PBEsol predicts that BaSrF2Cl2 in R-3m has a unit-cell parameter a of 4.308 Å, a lattice constant c of 28.11 Å, a mass density of 3.682 g/cm3 and an average distance from each atom to its closest neighbor of 2.781 Å.
PBEsol gives Ge₃Si in P6₃mc, No. 186 (-0.8% biaxial strain in the (0001) plane) an out-of-plane strain ε_⊥ for the (0001) orientation of 0.290 %.
r²SCAN predicts that HfO₆SnSr₂ in Fm-3m, No. 225 has a volume of 13.6 Å³ per atom.
PBE predicts that Pt3NiGe2Si2 in Pm (+1.2% biaxial strain in the (001) plane) has a d_max from Ni to its first coordination shell of 3.115 Å and an out-of-plane strain ε_⊥ for the (001) orientation of -1.222 %.
PBEsol gives Ni₂SiZn in Fm-3m, No. 225 an elastic modulus C44 of 94.78 GPa and an isotropic Poisson ratio (VRH) of 0.385.
r2SCAN+rVV10 predicts that Ba₂Sb in I4/mmm, No. 139 (+3.6% shear strain between [110] and [001]) has a mean density of states in a window of roughly ±0.2 eV centred on E_F of 0.475 states/eV per atom.
PET-OMat-S (machine-learned potential) predicts that AlGaP₂ in P3m1, No. 156 has a volume of 20.9 Å³ per atom.
r²SCAN gives Hf2TiSe6 in P-3m1 a computed VBM–CBM gap of 0.23 eV.
HSE03 gives dicalcium germanate in P2₁/c, No. 14 a computed direct band gap of 5.537 eV.
rigid-ion Morse (force field) gives CaSrTi2O6 in Amm2 (remark: doubtful) a volume of 11.7 Å³ per atom.
PET-OMat-S (machine-learned potential) predicts that CdMg₃Te₄ in P-43m, No. 215 (+3.38% shear strain between [001] and [110]) has a strain energy of 2.008 meV per atom and a shear stress component of 0.563 GPa.
Experimentally, Ga0.75Al0.25As (alloy, F-43m) has a band gap of 1.81 eV (film, 300 K, direct, reflectivity). r²SCAN gives luzonite-type AlAs₄Ga₃ (+2.4% biaxial strain in the (001) plane, other dimensions held) a computed VBM–CBM gap of 0.85 eV.
SCAN gives a sheet of ZnCl2 (remark: doubtful; without LO-TO splitting) an ω_max(Γ) of 254 cm⁻¹.
PBEsol gives GaInO₆Y₂ in P-6m2, No. 187 (+2% biaxial strain in the (0001) plane) a volume of 13.4 Å³ per atom.
PET-OMat-S (machine-learned potential) predicts that In2Ga2N3As in R3m (remark: without LO-TO splitting) has an ω_max(Γ) of 613 cm⁻¹.
SevenNet-0 (machine-learned potential) predicts that CdZnSn2O6 in R3 has a formation energy of -1.50 eV atom⁻¹.
PBE predicts that ZrCoAl in Amm2 has a volume of 15.5 Å³ per atom.
TPSS predicts that GaInN₂ in R-3m, No. 166 has a volume of 11.2 Å³ per atom.
PBEsol gives Al₃Cr in Pm-3m, No. 221 a net spin moment of 0.64 μ_B/atom.
SevenNet-l3i5 (machine-learned potential) gives MoN₂Ti in Pmm2, No. 25 a bulk elastic modulus of 260 GPa.
r2SCAN+rVV10 predicts that AgCoCu₂ in P4/mmm, No. 123 has a mean density of states in a window of roughly ±0.2 eV centred on E_F of 0.418 states/eV per atom, a spin polarisation near the Fermi level of -44.00 % and a highest spin magnetic moment among all atomic sites of 1.926 μB.
MACE-MPA-0 (machine-learned potential) gives MoNi in P4/mmm, No. 123 (+1.6% biaxial strain in the (001) plane, other dimensions held) (remark: without LO-TO splitting) an ω_max(Γ) of 170 cm⁻¹.
PBEsol gives CoMnNi₆ in P4/mmm, No. 123 a formation energy of -0.03 eV atom⁻¹.
PBEsol gives Ga2AlSb3 in Imm2 a bulk elastic modulus of 53 GPa.